Calculated properties

Q: What does DFT (r2SCAN) give for CeCuIn (space group No. 189)?
A: The maximum spin moment within an atomic sphere is 1.07 μ_B.

Q: What does DFT (r2SCAN) give for Hf4Co2In4Sn (space group No. 10)?
A: The maximum spin moment within an atomic sphere is 1.05 μ_B.

Q: What does r²SCAN+rVV10 give for KNaCe2Se4 (space group P2/m)?
A: The maximum spin moment within an atomic sphere is 1.02 μ_B.

Task: estimate the DFT (r2SCAN) result for Co2NiInC (space group No. 123).
Answer: maximum spin moment within an atomic sphere 1.11 μ_B, mean spin splitting ⟨ΔE_s⟩ of the filled bands (topmost 1 eV) 0.196 eV, avg. spin splitting (CBM to CBM + 1 eV) 0.34 eV and total energy of the lowest non-AM ordering minus that of the lowest AM ordering 17 meV per magnetic atom

Task: estimate the DFT (r2SCAN) result for Sc3FeAl3Si2 (space group No. 189).
Answer: maximum spin moment within an atomic sphere 1.71 μ_B

Q: What does r²SCAN+U give for SrFeIrO6 (space group No. 149)?
A: The maximum spin moment within an atomic sphere is 3.41 μ_B.

Q: What does r²SCAN+U give for SrMoAsO6 (space group No. 149)?
A: The maximum spin moment within an atomic sphere is 0.55 μ_B.

Q: What does r²SCAN+U give for PbMn(SO4)2 (space group P43212)?
A: The maximum spin moment within an atomic sphere is 4.30 μ_B and the total energy of the lowest non-AM ordering minus that of the lowest AM ordering is -2.1 meV per magnetic atom.

Task: estimate the DFT (r2SCAN) result for CaAlIrO6 (space group No. 163).
Answer: maximum spin moment within an atomic sphere 0.68 μ_B

Q: What does DFT (r2SCAN) give for TaMnIrZn (space group No. 119)?
A: The maximum spin moment within an atomic sphere is 3.68 μ_B.

Q: What does r²SCAN+U+rVV10 give for MnZrCl6 (space group No. 148)?
A: The maximum spin moment within an atomic sphere is 4.49 μ_B.

Q: What does r²SCAN+U give for YMnW2O8 (space group P1)?
A: The maximum spin moment within an atomic sphere is 4.08 μ_B.